## LaAuO3 (P21/m), (100) surface, 3.8 Å film
r2SCAN meta-GGA results
γ_surf: 0.62 J/m^2

## AlIn2N3(10-10) slab (#164), thickness t = 8.2 Å
DFT (PBEsol) results
γ_surf: 2.10 J/m^2

## AlGa5P4As2(010) slab (#8), thickness t = 11.7 Å
HISS+SOC results
remark: doubtful: it includes the strain energy of another functional's geometry
γ_surf: 0.83 J/m^2

## Cd2MgSTe2(11-20) slab (#156), thickness t = 8.8 Å
HSE06 hybrid DFT results
γ_surf: 0.25 J/m^2

## MnWTa2(110) slab (#225), thickness t = 4.4 Å
HISS results
remark: doubtful: it includes the strain energy of another functional's geometry
γ_surf: 3.41 J/m^2

## AuRu2Y3(110) slab (#123), thickness t = 7.2 Å
DFT (PBEsol) results
γ_surf: 1.55 J/m^2

## CuCo(11-20) slab (#166), thickness t = 6.2 Å
MEAM (force field) results
γ_surf: 1.75 J/m^2

## ZnPb3STe3(010) slab (#38), thickness t = 11.8 Å
r2SCAN meta-GGA results
γ_surf: 0.23 J/m^2

## Fe8Al2Si (C2/m), (100) surface, 5.0 Å film
PET-OMat-S (machine-learned potential) results
γ_surf: 2.31 J/m^2

## BiKTe2(10-10) slab (#166), thickness t = 6.5 Å
HISS results
remark: doubtful: it includes the strain energy of another functional's geometry
γ_surf: 0.52 J/m^2

## CdTe(010) slab (#61), thickness t = 4.6 Å
r2SCAN meta-GGA results
γ_surf: 0.17 J/m^2

## GaKH2(001) slab (#63), thickness t = 9.0 Å
r2SCAN+D3(BJ)-ATM+SOC results
remark: doubtful: it includes the strain energy of another functional's geometry
γ_surf: 0.63 J/m^2

## Si4CGe3 (I-42m), (100) surface, 10.5 Å film
r2SCAN meta-GGA results
γ_surf: 1.53 J/m^2

## AlCuW(0001) slab (#151), thickness t = 4.2 Å
HSE06 hybrid DFT results
remark: doubtful: it includes the strain energy of another functional's geometry
γ_surf: 1.76 J/m^2

## MgIn2P2 (P63/mmc), (10-10) surface, 6.8 Å film
MACE-MPA-0 (machine-learned potential) results
γ_surf: 0.81 J/m^2

## Ga2Mg6N(111) slab (#225), thickness t = 19.8 Å
MS-PBEl results
remark: doubtful: it includes the strain energy of another functional's geometry
γ_surf: 0.73 J/m^2